Calculated properties

Si dangling bond backed by two Si and one Ge near the SiO2/Si0.5Ge0.5(001) interface, with the Si0.5Ge0.5 strained to Si, 0.8 Å into the Si0.5Ge0.5 from interface 2, total charge 0, reaction: Si-H + HF → Si-F + H2
functional: r²SCAN
remark: one path at one site in one model; the reactants have a lower arrangement; not checked against measurements
initial-state energy relative to the isolated neutral passivated site and gas-phase HF: -0.03 eV